DFT-HSE06 run on O4 Se1 Te1 (space group C222₁) (remark: doubtful: it includes the strain energy of another functional's geometry) finished: E_mix (ref. TeO₂ and SeO₂, both P41212) = 11.87 meV/atom